Computed values

According to DFT-PBEsol, ScSiY [I4/mmm] has a volume of 22.1 Å³ per atom. According to r²SCAN+U, Li<sub>2</sub>NaNi<sub>2</sub>O<sub>4</sub> [C2/m] has a volume of 10.4 Å³ per atom. At the HSE06+D3 level, AgCsTe [P4/nmm] shows a volume of 32.6 Å³ per atom. At the DFT-r2SCAN level, ZrAu3 [Pmmn] shows a volume of 18.3 Å³ per atom. According to DFT-r2SCAN, Ag2ZrO4 [I41/a] has a volume of 11.9 Å³ per atom. At the DFT-r2SCAN level, TlVO<sub>3</sub> (thallium metavanadate) [Pbcm] shows a volume of 16.7 Å³ per atom. According to DFT-HSE06, BaCl<sub>2</sub>Ga<sub>2</sub>Ge<sub>2</sub>Mg<sub>3</sub>O<sub>10</sub> [C2] has a volume of 14.0 Å³ per atom. According to DFT-r2SCAN, Cu2ReCl6 [P-3] has a volume of 22.9 Å³ per atom.